Simulation summary

[PBEsol+SOC] hexagonal V₃N (P-6m2, No. 187), with the lattice vectors of Mn₃N: density of electronic states g(E) within roughly 0.2 eV on either side of the Fermi level = 1.125 states/eV per atom
[HSE06] tetragonal Lu₂NBi (P4/nmm, No. 129): calculated VBM–CBM gap = 0.00 eV
[r2SCAN] tetragonal VIr₄Pd₃ (I4/mmm, No. 139), with the lattice vectors of VIr₄Ni₃: density of electronic states g(E) within roughly 0.2 eV on either side of the Fermi level = 0.740 states/eV per atom, Hill shear modulus = 204.7 GPa, VRH-averaged elastic modulus E = 538.6 GPa, elastic stiffness c11 = 686.8 GPa, elastic stiffness c12 = 332.0 GPa, elastic stiffness c13 = 419.6 GPa
[PBEsol+DMFT] TiNbO4 (C2/m): long-time d-shell moment in the paramagnet (maximum over sites) = 0.231 μ_B, maximum instantaneous local moment of a d shell = 1.396 μ_B, effective mass enhancement = 1.350